DFT results

Formula & Symmetry & Theory & Reflectance (450 nm) [%] & Reflectance (550 nm) [%] & Reflectance (633 nm) [%] & Reflectance (650 nm) [%] \\
\hline
Ba2Pd6GaAl & R-3m & DFT-r2SCAN & 53 & 52 & 51 & 53 \\
BaHfAu2Ga2 & P-6m2 & DFT-r2SCAN & 46 & 44 & 48 & 50 \\
B$_4$Ir$_4$Tb & P4$_2$/n & DFT-r2SCAN & 45 & 49 & 47 & 47 \\
Cu$_5$Zn & P$\bar{6}$2m & DFT-r2SCAN & 66 & 74 & 81 & 83 \\
PtSc$_2$Sn & P2$_1$/m & DFT-r2SCAN & 45 & 52 & 55 & 55 \\
Pd8P & I4/mmm & DFT-r2SCAN & 63 & 68 & 71 & 71 \\
Ca2Ag2Ge & C2/c & DFT-r2SCAN & 57 & 58 & 59 & 59 \\
Al$_4$Ni$_3$Ru & P4/mmm & DFT-r2SCAN & 47 & 51 & 47 & 46 \\